clean (110) surface of RuAl, C atom (in CH3AlCl; bonded to 3 H and Al) of reacted AlMeCl2 (split into CH3AlCl (on Ru) and Cl (on Al and Ru)), 1.00 nm⁻² coverage; PBEsol ΔSCF on r²SCAN+rVV10 geometries (remark: its lab check passed, but had no case like this; other products may be lower); C 1s core-electron binding energy (CEBE) from E$_{F}$ on a scale anchored to one measured line 283.21 eV
OH-terminated α-cristobalite SiO$_{2}$(101) bearing 4.9 single Si–OH groups per square nanometer, C atom (in C9H27N3Sn; bonded to 3 H and C; one of 2 alike) of reacted Sn(iPr)(NMe2)3 (turned into C9H27N3Sn (with H2 from the slab, on O)), 0.61 nm⁻² coverage; HSE06 ΔSCF on r²SCAN+rVV10 geometries (remark: its lab check passed, but had no case like this; other products may be lower); C 1s BE (vs. E$_{vac}$ of the adsorbate-free surface, one-point calibration to experiment) 290.46 eV
O-covered Ir(111) (0.25 ML, fcc sites, 2×2), C atom (bonded to N and 2 C; C-N 1.36 Å, C-C 1.40 to 1.41 Å) of intact adsorbed benzotriazole, 0.98 nm⁻² coverage; r²SCAN ΔSCF on r²SCAN+rVV10 geometries (remark: its lab check passed, but had no case like this); C 1s core-electron binding energy (CEBE) from E$_{F}$ on a scale anchored to one measured line 285.30 eV
pristine β-Si$_{3}$N$_{4}$(0001), C atom (in C4H11NSi; bonded to 2 H and Si, and to Si of the surface) of reacted SiMe3(NMe2) (split into C4H11NSi (on N and Si), H (on N) and CH3 (on Si)), 0.67 nm⁻² coverage; r²SCAN ΔSCF on r²SCAN+rVV10 geometries (remark: its lab check passed, but had no case like this; the surface is metastable, as it has a lower form; other products may be lower); C 1s BE (vs. E$_{vac}$ of the adsorbate-free surface, one-point calibration to experiment) 289.55 eV
hydroxylated monoclinic HfO2(-111), with 2.3 terminal OH and 2.3 bridging OH per nm², C atom (in C8H21HfN2O; bonded to 2 H, N and C; one of 4 alike) of the adsorbed product of the step O-Hf(NEt2)3* + H2O → O-Hf(NEt2)2(OH)* + HNEt2 (earlier: Hf(NEt2)4 binds at O-H and loses NEt2 as HNEt2), coverage 0.76 per nm²; HSE06 ΔSCF on r²SCAN+rVV10 geometries (remark: its lab check passed, but had no case like this; the product may have lower forms); C 1s BE (vs. E$_{vac}$ of the adsorbate-free surface, one-point calibration to experiment) 290.76 eV
bare TiN(100), C atom (bonded to 2 H and 2 C; one of 2 alike) of intact adsorbed BuSH, coverage 0.86 per nm²; r²SCAN ΔSCF on r²SCAN+rVV10 geometries (remark: its lab check passed, but had no case like this; the hole is probably overscreened in this small cell); C 1s core-electron binding energy (CEBE) from E$_{F}$ on a scale anchored to one measured line 286.56 eV
pristine C54 TiSi$_{2}$(001), C atom (in C5H5Co; bonded to H, 2 C and Co; one of 5 alike) of reacted CoCp(CO)2 (split into C5H5Co (on Si and Ti), CO (on Ti) and CO (on Si and Ti)), 0.64 nm⁻² coverage; PBEsol ΔSCF on r²SCAN+rVV10 geometries (remark: its lab check passed, but had no case like this; the thin slab distorts; the surface is metastable, as it has a lower form; other products may be lower); C 1s core-electron binding energy (CEBE) from E$_{F}$ on a scale anchored to one measured line 284.52 eV
bare Ru(0001), C atom (bonded to 3 H and Si; one of 2 alike) of intact adsorbed SiMe2(NMe2)2, coverage 0.99 per nm²; PBEsol ΔSCF on r²SCAN+rVV10 geometries (remark: its lab check passed, but had no case like this; the hole is probably overscreened in this small cell); C 1s core-electron binding energy (CEBE) from E$_{F}$ on a scale anchored to one measured line 284.42 eV